Calculations on Mg2La8In (C2/m) with PET-OMat-S (machine-learned potential) yield a bulk modulus of 30 GPa.
Calculations on Ti2NbC2N (I4mm) with PBEsol yield a bulk modulus of 295 GPa.
Calculations on Te2AsPS (C2/m) with LDA yield a bulk modulus of 42 GPa.
With PBEsol, we obtain for Na2ScSbSeS3 (Pm) a bulk modulus of 48 GPa.
Calculations on Li3Hg2In3Se6S2 (P1) with HSE06 yield a bulk modulus of 39 GPa.
Calculations on Sc3Au3ZnSn2 (Amm2) with PET-MAD-S 1.6 (machine-learned potential) yield a bulk modulus of 92 GPa.
With SevenNet-0 (machine-learned potential), we obtain for MgYLuNi9 (R3m) a bulk modulus of 140 GPa.
With PET-OMat-S (machine-learned potential), we obtain for BaAs2P (C2/m) a bulk modulus of 36 GPa.